According to PBEsol, YPd5Se (space group P4/mmm) (-1.5% uniaxial strain along [001]) has a reflectance at 589 nm of 54.48 %, a refractive index at 589 nm of 3.056, an extinction coefficient at 589 nm of 3.226, a refractive index at 193 nm of 1.436 and an extinction coefficient at 193 nm of 1.732.

According to LAK, cubic perovskite BaBiO3 (at 4 GPa) has a reflectance at 589 nm of 0.578 %, a refractive index at 589 nm of 1.131, an extinction coefficient at 589 nm of 0.096, a refractive index at 193 nm of 2.330 and an extinction coefficient at 193 nm of 0.755.

According to r2SCAN, Cu3AsS4 (space group No. 25) has a reflectance at 589 nm of 20.13 %, a refractive index at 589 nm of 2.038, an extinction coefficient at 589 nm of 0.989, a refractive index at 193 nm of 2.347 and an extinction coefficient at 193 nm of 1.515. Experiment gives Cu3AsS4 (enargite, Pmn21) a refractive index of 3.081 (least principal value).

According to TPSS, ZrNbPt2Pd4 (space group No. 123) has a reflectance at 589 nm of 61.70 %, a refractive index at 589 nm of 5.144, an extinction coefficient at 589 nm of 3.997, a refractive index at 193 nm of 1.094 and an extinction coefficient at 193 nm of 2.023.

According to r2SCAN, anti-CdI2-type Ta2C (+1.12% shear strain between [1-100] and [0001]) has a reflectance at 589 nm of 51.64 %, a refractive index at 589 nm of 3.565, an extinction coefficient at 589 nm of 2.941, a refractive index at 193 nm of 2.115 and an extinction coefficient at 193 nm of 2.206.

According to PBEsol, CuAu-ordered CuInS2 (space group P-4m2) (+0.5% uniaxial strain along [110]) has a reflectance at 589 nm of 26.31 %, a refractive index at 589 nm of 2.837, an extinction coefficient at 589 nm of 0.823, a refractive index at 193 nm of 1.809 and an extinction coefficient at 193 nm of 1.774. In experiments on unstrained CuInS2 (chalcopyrite, I-42d), the refractive index is 2.6.

According to r2SCAN, In2AlAs3 (space group No. 63) has a reflectance at 589 nm of 49.02 %, a refractive index at 589 nm of 4.766, an extinction coefficient at 589 nm of 2.036, a refractive index at 193 nm of 1.281 and an extinction coefficient at 193 nm of 2.130.

According to v2-sregTM, Pb2H3Br (space group No. 164) has a reflectance at 589 nm of 39.74 %, a refractive index at 589 nm of 4.219, an extinction coefficient at 589 nm of 0.876, a refractive index at 193 nm of 1.047 and an extinction coefficient at 193 nm of 2.058.